First-principles data

## AuCr2Se4 in Fd-3m
r2SCAN results
nearest neighbours (Cr–Se): 2.53 Å
nearest neighbours (Au–Se): 2.54 Å

## AgS2O6F2 in P2_1/c
r2SCAN results
nearest neighbours (S–O): 1.43 Å
nearest neighbours (S–F): 1.56 Å
nearest neighbours (Ag–O): 2.16 Å

## o-SiP2 in Pnma
r2SCAN+rVV10 results
nearest neighbours (Si–P): 2.24 Å
nearest neighbours (P–P): 2.26 Å

## SnClF in Pnma
r2SCAN+rVV10 results
nearest neighbours (Sn–F): 2.22 Å
nearest neighbours (Sn–Cl): 2.53 Å